Within r²SCAN, cubic Ba$_2$NdSbO$_6$ (space group Fm$\bar{3}$m) is found to have an electron band mass of 0.40 m₀.